HI* + Br* → HBr* + I* on Mo(110); rev-vdW-DF2 (remark: not checked against measurements); surface reaction energy ΔE, each adsorbate in its own cell: 0.11 eV
amorphous InGaZnO4 of low density (4.75 g/cm³), H atom (neighbours In at 1.71 Å (which has 3 O); nearest O at 2.70 and 3.15 Å) at interstitial H (charge -1; as H on metal; nearest metals In at 1.7 Å, Zn at 2.8 Å, Ga at 3.6 Å and Ga at 3.8 Å); LAK on r2SCAN geometries (remark: such values missed their lab check, which had only other elements; a learned potential made the glass; usually not the lowest form at this charge); electric quadrupole coupling constant C_Q of the ²H nucleus: 0.069 MHz; η (EFG): 0.02
silica (P3$_{1}$21, trigonal), α-quartz type, uniaxial deformation normal to (0001), no lateral cell relaxation; RPBE (remark: past the peak, where the crystal may have given way); tensile stress (true) at 36.8% extension: 46.7 GPa
amorphous HfO2 with 6.7 OH per nm², reaction O-H* + Hf(NMe2)4 → O-Hf(NMe2)3* + HNMe2 (Hf(NMe2)4 = tetrakis(dimethylamido)hafnium) at a full inhibitor layer of hexanethiol (bound by HexSH + OH* → C6H13S* + H2O; 4.2 per nm²), 1.19 nm² cell, gas at 10 Pa; transition-state theory on ωB97M-V//r2SCAN+rVV10 (remark: not checked against measurements; a higher saddle may lie on the way; from a constrained structure, not a true saddle; one patch of a glass that a learned potential made; the top may be a constrained point on the way into the layer; with estimated vibrations); base-10 logarithm of the unimolecular rate constant from the adsorbed state in s⁻¹ at 250 °C: -16.5
TiH(NH$_{2}$)Cl adsorbed on the N/Ti-terminated TiN(100) surface; RPBE//rev-vdW-DF2 (remark: the same calculation in rev-vdW-DF2 missed its lab check); formation energy w.r.t. Ti(s) + HCl(g) + NH$_{3}$(g) + H$_{2}$(g): -2.39 eV
amorphous Si$_{3}$N$_{4}$ with 4.3 NH$_{2}$ and 4.3 NH per 100 Å² of surface, reaction Ru(dmbd)(CO)3 → Ru(dmbd)(CO)2* + CO (Ru(dmbd)(CO)3 = tricarbonyl(2,3-dimethylbutadiene)ruthenium) at a full inhibitor layer of butanal (bound by butanal → C4H8O*; 0.9 per nm²), cell footprint 1.16 nm², gas pressure set to 10 Pa; transition-state theory on ωB97M-V//r2SCAN+rVV10 (remark: not checked against measurements; from a constrained structure, not a true saddle; its edge-sharing tetrahedra may be unusually reactive; one patch of a glass that a learned potential made; the constraint may raise the top; the slab has a lower form; the true top may be higher; with estimated vibrations); Arrhenius activation energy for reaction from the adsorbed state (250 °C): 1.73 eV; base-10 logarithm of the unimolecular rate constant from the adsorbed state in s⁻¹ at 250 °C: -2.5; log10 of the reaction probability at 250 °C: -14.5
a-Al$_{2}$O$_{3}$ with F coverage of 7.2 nm⁻², surface Al atom (bonded to F and 4 O; 2.0 Å below the surface's top heavy atom); r2SCAN ΔSCF on r2SCAN+rVV10 geometries (remark: its lab check passed, but had no case like this; one small patch, and a learned potential made the glass; the surface is metastable, as it has a lower form; its calibration, in a metal, may not carry over); Al 2p3/2 ionization potential (IP, relative to vacuum, aligned to one experimental line): 82.10 eV
a-InGaZnO (In:Ga:Zn = 1:3:2), O atom (bonded to 2 Ga and 1 Zn at 1.86 to 1.99 Å), defect-free, melt-quenched sample 3; r2SCAN with semicore states (remark: such values missed their lab check; a learned potential made the glass); ¹⁷O quadrupolar coupling constant C_Q: 4.40 MHz
Ru(C6H6)(chd) adsorbed on Ru(0001) precovered with 2.5 CN per nm², 1.59 nm² cell, chd: 1,3-cyclohexadiene; rev-vdW-DF2; net QTAIM charge on the adsorbate: 0.10 e; adsorption-induced work function change: -1.30 eV; top harmonic vibrational frequency of the adsorbed species: 3104 cm⁻¹
Si(110) surface with all other surface sites capped by H, reaction SiH3* + H* → SiH2* + H2(g) (elimination from an adsorbed fragment; the group's H leaves with the other site's H) at two bonded surface atoms (Si-SiH3 and Si-H), 1.25 nm² supercell; HSE06-D3(BJ)//r2SCAN+rVV10 with a ωB97M-V cluster correction (remark: not checked against measurements); E$_{a}$: 3.04 eV
CF$_{3}$C(O)O* → CF$_{3}$CO* + O* on Ir(211); optB88-vdW//rev-vdW-DF2 (remark: not checked against measurements); surface reaction energy ΔE, each adsorbate in its own cell: -0.18 eV
the gas-phase dissociative ionization e⁻ + In(NMe2)2 → In(NMe2)⁺ + NMe2 + 2 e⁻; CCSD(T)//ωB97X-D3(BJ) (remark: not checked against measurements); 0 K thermochemical threshold energy: 7.60 eV
HF adsorbed on bare β-Ga2O3(010), coverage 0.73 per nm², reacted: split into F (on Ga) and H (on O), 1 F-H bond opened; r2SCAN+rVV10 (remark: the surface is metastable, as it has a lower form); d$_{min}$(F_ads-Ga_surf): 1.89 Å; d$_{min}$(H_ads-O_surf): 0.96 Å
gas-phase dissociative ionization e⁻ + 4-MeC6H4NH2 → C7H7⁺ (SMILES Cc1cc[c]cc1) + NH2 + 2 e⁻, parent molecule: 4-methylaniline; r2SCAN-D4//ωB97X-D3(BJ); 0 K thermochemical threshold energy: 12.27 eV
the gas-phase reaction WOF4(AsH3) → WOF4 + AsH3; PBE0-D3(BJ) (remark: this method missed its lab check); ΔH$_{diss}$(298 K) of the bond: 33.8 kJ mol⁻¹; ΔS$_{rxn}$ at 298 K and 1 bar: 117 J/(mol K)
clean Co(0001), ordered monolayer of the carboxylic acid C13H26O2 (R-COOH → RCOO* + ½ H2, R = dodecyl), grafting density 3.81 molecules/nm², 1 per simulation cell; r2SCAN+rVV10 on rev-vdW-DF2 geometries (remark: not checked against measurements); monolayer formation energy per molecule from the uncoated substrate and the vapor (negative values favorable): -2.02 eV; bare-substrate work function: 5.12 eV
added lanthanum atom in sp²-hybridized amorphous BN, cell average, taking the minimum-energy configuration from each cell; DD-PBE0 on r2SCAN geometries (remark: not checked against measurements; the glass is a bond-switching model; a charge between them is left out, as it didn't stay on the guest); transition level ε(+1/+3) measured from the VBM: 1.30 eV